Simulation summary

formula & space group & theory & result \\
\hline
K3NpO4(OH)2·2H2O & P21/c & r2SCAN & electrons per atom (filled shells, K 3p) 6.0; band centre from the valence band top (filled shells, K 3p) -11.63 eV; electrons per atom (filled shells, Np 6d) 1.8; band centre from the valence band top (filled shells, Np 6d) -2.92 eV; electrons per atom (filled shells, Np 5f) 3.6; band centre from the valence band top (filled shells, Np 5f) -1.63 eV \\
AgCu2RuF8 & P-1 & r2SCAN+U & electrons per atom (filled shells, Ag 4d) 9.9; band centre from the valence band top (filled shells, Ag 4d) -1.36 eV; electrons per atom (filled shells, Cu 3d) 9.2; band centre from the valence band top (filled shells, Cu 3d) -4.49 eV; electrons per atom (filled shells, Ru 4d) 5.9; band centre from the valence band top (filled shells, Ru 4d) -2.54 eV \\
C18H18O4S2 & C2 & r2SCAN+rVV10 & electrons per atom (filled shells, S 3p) 3.9; band centre from the valence band top (filled shells, S 3p) -2.85 eV \\
Mn$_3$O$_4$ & I4$_1$/a & r2SCAN+U & electrons per atom (filled shells, Mn 3d) 5.0; band centre from the valence band top (filled shells, Mn 3d) -3.31 eV; electrons per atom (filled shells, O 2p) 5.1; band centre from the valence band top (filled shells, O 2p) -3.80 eV \\